First-principles data

Crystal  System  Theory  Remark  Electron-impact ionization rate coefficient (Maxwellian electrons, kT = 2 eV) [m³/s]  Electron-impact ionization rate coefficient (Maxwellian electrons, kT = 3 eV) [m³/s]  Electron-impact ionization rate coefficient (Maxwellian electrons, kT = 5 eV) [m³/s]  Electron-impact ionization rate coefficient (Maxwellian electrons, kT = 10 eV) [m³/s]
gaseous FeCl2(CO)  name: carbonyldichloroiron  binary-encounter-Bethe (BEB) theory on Hartree-Fock orbitals with an ωB97M-V threshold  not checked against measurements; Hartree-Fock's electronic state may differ from DFT's  2.6e-16  2.2e-15  1.5e-14  8e-14
gaseous AlMe2(OH2)  name: aquadimethylaluminium  binary-encounter-Bethe (BEB) theory on Hartree-Fock orbitals with an ωB97M-V threshold  not checked against measurements  1.8e-15  7.3e-15  2.9e-14  1.1e-13
gaseous Cu(O2CH)2  name: bis(formato)copper  binary-encounter-Bethe (BEB) theory on Hartree-Fock orbitals with an ωB97M-V threshold  not checked against measurements; its ionization threshold is unsure; Hartree-Fock's electronic state may differ from DFT's  1.1e-16  1.1e-15  8.6e-15  5.5e-14
gaseous Pt(CO)2(CNMe)  name: dicarbonyl(methyl isocyanide)platinum  binary-encounter-Bethe (BEB) theory on Hartree-Fock orbitals with an ωB97M-V threshold  not checked against measurements; Hartree-Fock's electronic state may differ from DFT's  7.4e-16  4.5e-15  2.5e-14  1.2e-13
gaseous ZnCl(NH2)  name: amidochlorozinc  binary-encounter-Bethe (BEB) theory on Hartree-Fock orbitals with an ωB97M-V threshold  not checked against measurements  1.9e-16  1.7e-15  1.1e-14  5.7e-14
gaseous n-C3F7OCF=CF2  name: perfluoro(propyl vinyl ether)  binary-encounter-Bethe (BEB) theory on Hartree-Fock orbitals with an ωB97M-V threshold  not checked against measurements  7.1e-17  6.9e-16  6.5e-15  5.5e-14
gaseous VO2Cl  name: chlorodioxovanadium  binary-encounter-Bethe (BEB) theory on Hartree-Fock orbitals with an ωB97M-V threshold  not checked against measurements; its ionization threshold is unsure; Hartree-Fock's electronic state may differ from DFT's  7.6e-17  8.9e-16  7.6e-15  4.8e-14
gaseous HONO  name: nitrous acid  binary-encounter-Bethe (BEB) theory on Hartree-Fock orbitals with an ωB97M-V threshold  not checked against measurements  3.2e-17  3.5e-16  3e-15  2e-14